AFQMC on cohesion (with the RPA's size correction) run on rhombohedral germanium arsenide (GeAs) [R3m] finished: cohesive energy from auxiliary-field quantum Monte Carlo = 3.524 eV/atom, relative correlation contribution to the cohesive energy = 56 %
AFQMC on cohesion (with the RPA's size correction) run on tetragonal K2AlH4F [P4/mmm] finished: cohesive energy from auxiliary-field quantum Monte Carlo = 2.86 eV/atom, relative correlation contribution to the cohesive energy = 26 %
AFQMC on cohesion (with the RPA's size correction) run on monoclinic RbNaCdO2 [C2/c] finished: cohesive energy from auxiliary-field quantum Monte Carlo = 3.03 eV/atom, relative correlation contribution to the cohesive energy = 52 %
AFQMC on cohesion (with the RPA's size correction) run on monoclinic SnAsSe [C2/m] finished: cohesive energy from auxiliary-field quantum Monte Carlo = 3.222 eV/atom, relative correlation contribution to the cohesive energy = 60 %
AFQMC on cohesion (with the RPA's size correction) run on magnesium metagermanate ilmenite finished: cohesive energy from auxiliary-field quantum Monte Carlo = 5.168 eV/atom, relative correlation contribution to the cohesive energy = 38 %
AFQMC on cohesion (with the RPA's size correction) run on monoclinic Li2GeN2 [P2_1/c] finished: cohesive energy from auxiliary-field quantum Monte Carlo = 3.955 eV/atom, relative correlation contribution to the cohesive energy = 48 %
AFQMC on cohesion (with the RPA's size correction) run on orthorhombic silicon monoselenide (SiSe) [Pnma] finished: cohesive energy from auxiliary-field quantum Monte Carlo = 3.687 eV/atom, relative correlation contribution to the cohesive energy = 55 %
AFQMC on cohesion (with the RPA's size correction) run on CuAu-I ordered InGaAs2 finished: cohesive energy from auxiliary-field quantum Monte Carlo = 3.20 eV/atom, relative correlation contribution to the cohesive energy = 49.6 %
AFQMC on cohesion (with the RPA's size correction) run on KBaP [F-43m] finished: cohesive energy from auxiliary-field quantum Monte Carlo = 2.91 eV/atom, relative correlation contribution to the cohesive energy = 45 %
AFQMC on cohesion (with the RPA's size correction) run on monoclinic Mg2Si2SbP3 [C2] finished: cohesive energy from auxiliary-field quantum Monte Carlo = 3.63 eV/atom, relative correlation contribution to the cohesive energy = 45.1 %
AFQMC on cohesion (with the RPA's size correction) run on orthorhombic NaGe2N3 [Cmc2_1] finished: cohesive energy from auxiliary-field quantum Monte Carlo = 4.30 eV/atom, relative correlation contribution to the cohesive energy = 49.5 %
AFQMC on cohesion (with the RPA's size correction) run on RbKS [Pnma] finished: cohesive energy from auxiliary-field quantum Monte Carlo = 2.79 eV/atom, relative correlation contribution to the cohesive energy = 37 %
AFQMC on cohesion (with the RPA's size correction) run on CaMg2P2 [P-3m1] finished: cohesive energy from auxiliary-field quantum Monte Carlo = 3.52 eV/atom, relative correlation contribution to the cohesive energy = 37 %
AFQMC on cohesion (with the RPA's size correction) run on tetragonal SrCuSeF [P4/nmm] finished: cohesive energy from auxiliary-field quantum Monte Carlo = 4.422 eV/atom, relative correlation contribution to the cohesive energy = 33 %
AFQMC on cohesion (with the RPA's size correction) run on tetragonal BeZnSi2P4 [I-42m] finished: cohesive energy from auxiliary-field quantum Monte Carlo = 3.97 eV/atom, relative correlation contribution to the cohesive energy = 44 %
AFQMC on cohesion (with the RPA's size correction) run on chalcopyrite magnesium germanium phosphide finished: cohesive energy from auxiliary-field quantum Monte Carlo = 3.561 eV/atom, relative correlation contribution to the cohesive energy = 46 %
AFQMC on cohesion (with the RPA's size correction) run on CuPN2 [I-42d] finished: cohesive energy from auxiliary-field quantum Monte Carlo = 4.495 eV/atom, relative correlation contribution to the cohesive energy = 54 %
AFQMC on cohesion (with the RPA's size correction) run on rhombohedral Ba2Sr(AsO4)2 [R-3m] finished: cohesive energy from auxiliary-field quantum Monte Carlo = 5.16 eV/atom, relative correlation contribution to the cohesive energy = 41 %
AFQMC on cohesion (with the RPA's size correction) run on rhombohedral tribarium phosphate (Ba3(PO4)2) [R-3m] finished: cohesive energy from auxiliary-field quantum Monte Carlo = 5.85 eV/atom, relative correlation contribution to the cohesive energy = 35 %
AFQMC on cohesion (with the RPA's size correction) run on monoclinic Ca2Mg(BO3)2 [C2/m] finished: cohesive energy from auxiliary-field quantum Monte Carlo = 6.17 eV/atom, relative correlation contribution to the cohesive energy = 28 %
AFQMC on cohesion (with the RPA's size correction) run on rhombohedral ScInSe2 [R-3m] finished: cohesive energy from auxiliary-field quantum Monte Carlo = 4.30 eV/atom, relative correlation contribution to the cohesive energy = 41 %
AFQMC on cohesion (with the RPA's size correction) run on NaTl2ScF6 [Fm-3m] finished: cohesive energy from auxiliary-field quantum Monte Carlo = 4.593 eV/atom, relative correlation contribution to the cohesive energy = 29 %
AFQMC on cohesion (with the RPA's size correction) run on rhombohedral aluminum monoselenide (AlSe) [R3m] finished: cohesive energy from auxiliary-field quantum Monte Carlo = 3.99 eV/atom, relative correlation contribution to the cohesive energy = 36 %
AFQMC on cohesion (with the RPA's size correction) run on RbAlP [C2/m] finished: cohesive energy from auxiliary-field quantum Monte Carlo = 3.21 eV/atom, relative correlation contribution to the cohesive energy = 45.9 %